melt-quenched amorphous Sb34Se66 (at.%) by r²SCAN+rVV10 => average coordination number 2.405, mean nearest-neighbour bond distance 2.593 Å
melt-quenched amorphous Sb20Te13Se67 (at.%) by r²SCAN+rVV10 => average coordination number 2.295, formation energy E_f -0.039 eV atom⁻¹
melt-quenched amorphous Ti28Mg23Cu21N28 (at.%) by DFT (r2SCAN) (remark: a learned potential made the glass) => average coordination number 10.067, mean nearest-neighbour bond distance 2.628 Å
melt-quenched amorphous Si6Sb23Se63.9S7.1 (at.%) by a learned potential (remark: the network and its density may be an artifact of the potential) => average coordination number 2.411
melt-quenched amorphous As13Sb10Se77 (at.%) by a learned potential (remark: the network and its density may be an artifact of the potential) => average coordination number 2.250
melt-quenched amorphous Ge8Si6Sb21Se65 (at.%) by a learned potential => average coordination number 2.542
amorphous Sb36Se64 by r²SCAN+rVV10 => average coordination number 2.435
melt-quenched amorphous Sb28Se52S20 (at.%) by r²SCAN+rVV10 => average coordination number 2.325, formation energy E_f -0.105 eV atom⁻¹
amorphous Sb24Se39S21Te16 by r²SCAN+rVV10 => average coordination number 2.355, formation energy E_f -0.074 eV atom⁻¹
melt-quenched amorphous Sb18Se82 (at.%) by r²SCAN+rVV10 => average coordination number 2.210, formation energy E_f -0.025 eV atom⁻¹
amorphous Sb10Si6S84 by a learned potential (remark: the network and its density may be an artifact of the potential) => average coordination number 2.227
melt-quenched amorphous Sb18Te19Se27S36 (at.%) by r²SCAN+rVV10 => average coordination number 2.205, formation energy E_f -0.027 eV atom⁻¹
amorphous Sb7Se93 by r²SCAN+rVV10 => average coordination number 2.069, formation energy E_f 0.041 eV atom⁻¹
amorphous Ga24Sb9Se67 by r²SCAN+rVV10 => average coordination number 2.835
melt-quenched amorphous Sb17Se83 (at.%) by r²SCAN+rVV10 => average coordination number 2.190, formation energy E_f -0.019 eV atom⁻¹
melt-quenched amorphous Ge5Sb24Te17.8Se53.2 (at.%) by a learned potential => average coordination number 2.495
amorphous Sb36Te64 by r²SCAN+rVV10 (remark: a learned potential made the glass; the Young's modulus missed its lab check) => average coordination number 2.604, mean nearest-neighbour bond distance 2.883 Å